DFT results

| Formula | Symmetry | Functional | Result |
|---|---|---|---|
| KYGe2Br8 | P-1 | r²SCAN+rVV10 shifted to the HSE06 gap | refractive index at long wavelengths 2.01; electronic permittivity 4.04; refractive index at 589 nm 2.10; birefringence at long wavelengths 0.123; birefringence at 589 nm 0.164; Abbe number 15 |
| OsNiRb2O6 | P-3m1 | r²SCAN+U shifted to the HSE06 gap | refractive index at long wavelengths 2.32; electronic permittivity 5.39; refractive index at 589 nm 2.86; birefringence at long wavelengths 0.541; birefringence at 589 nm 1.139; onset of direct absorption at 1 per μm 2.16 eV |
| PdBaTe | P-6m2 | r²SCAN+rVV10 shifted to the HSE06 gap | refractive index at long wavelengths 3.19; electronic permittivity 10.1; refractive index at 589 nm 3.74; birefringence at long wavelengths 0.554; birefringence at 589 nm 0.647; onset of direct absorption at 1 per μm 0.81 eV |
| Ca3SrS4 | Cmmm | r²SCAN shifted to the HSE06 gap | refractive index at long wavelengths 2.11; electronic permittivity 4.47; refractive index at 589 nm 2.19; birefringence at long wavelengths 0.001; birefringence at 589 nm 0.001; Abbe number 19 |
| HfAg2K2Te4 | C222 | r²SCAN+rVV10 shifted to the HSE06 gap | refractive index at long wavelengths 2.52; electronic permittivity 6.35; refractive index at 589 nm 2.83; birefringence at long wavelengths 0.072; birefringence at 589 nm 0.139; onset of direct absorption at 1 per μm 2.49 eV |
| TbBrCl2 | C2/m | r²SCAN+rVV10 shifted to the HSE06 gap | refractive index at long wavelengths 1.78; electronic permittivity 3.18; refractive index at 589 nm 1.82; birefringence at long wavelengths 0.050; birefringence at 589 nm 0.056; Abbe number 33 |
| Zn3CaRb4F12 | Im-3m | r²SCAN shifted to the HSE06 gap | refractive index at long wavelengths 1.49; electronic permittivity 2.22; refractive index at 589 nm 1.50; Abbe number 99; onset of direct absorption at 1 per μm 8.43 eV; calculated onset above band gap 1.48 eV |
| MnRbI2Br | I4cm | r²SCAN+U+rVV10 shifted to the HSE06 gap | refractive index at long wavelengths 1.97; electronic permittivity 3.87; refractive index at 589 nm 2.04; birefringence at long wavelengths 0.105; birefringence at 589 nm 0.135; Abbe number 17 |
| C10H10O2S2 | C2/c | r²SCAN+rVV10 shifted to the HSE06 gap | refractive index at long wavelengths 1.80; electronic permittivity 3.25; refractive index at 589 nm 1.84; birefringence at long wavelengths 0.270; birefringence at 589 nm 0.300; Abbe number 26 |
| MnCs2Cl4 | P2_1/m | r²SCAN+U+rVV10 shifted to the HSE06 gap | refractive index at long wavelengths 1.65; electronic permittivity 2.73; refractive index at 589 nm 1.67; birefringence at long wavelengths 0.012; birefringence at 589 nm 0.013; Abbe number 44 |
| PaCs2I6 | Fm-3m | r²SCAN+rVV10 shifted to the HSE06 gap | refractive index at long wavelengths 1.87; electronic permittivity 3.51; refractive index at 589 nm 1.92; Abbe number 28; onset of direct absorption at 1 per μm 4.14 eV; calculated onset above band gap 0.98 eV |
| NbBeCaN3 | P2_1/m | r²SCAN shifted to the HSE06 gap | refractive index at long wavelengths 2.78; electronic permittivity 7.70; refractive index at 589 nm 3.23; birefringence at long wavelengths 0.518; birefringence at 589 nm 1.014; onset of direct absorption at 1 per μm 2.01 eV |